Simulation summary

PBE run on GdAs (Fm-3m) finished: μ_spin(Gd) = 6.94 μ_B
optB86b-vdW run on PdGd (Cmcm) finished: μ_spin(Gd) = 6.97 μ_B
PBE run on GdNO5H2 (P2_1) finished: μ_spin(Gd) = 6.84 μ_B
HSE06+D3 run on AgGdGe (P-62m) finished: μ_spin(Gd) = 7.10 μ_B
B3LYP run on orthorhombic MnGdO3 finished: μ_spin(Gd) = 6.86 μ_B, μ_spin(Mn) = 3.27 μ_B
BLYP run on GdAl2 (Fd-3m) finished: μ_spin(Gd) = 7.12 μ_B
r2SCAN+rVV10 run on Ca4GdO(BO3)3 (Cm) finished: μ_spin(Gd) = 6.84 μ_B
r2SCAN run on Gd2Ba3P4S16 (Pbcn) finished: μ_spin(Gd) = 6.98 μ_B
RPBE run on PtGd (Pnma) finished: μ_spin(Gd) = 6.97 μ_B
HSEsol run on cubic Laves phase Fe2Gd finished: μ_spin(Gd) = 7.74 μ_B, μ_spin(Fe) = 2.90 μ_B
LDA run on GGG (Ga5Gd3O12) finished: μ_spin(Gd) = 6.80 μ_B
PBE0 run on scheelite-type GdLiF4 finished: μ_spin(Gd) = 6.88 μ_B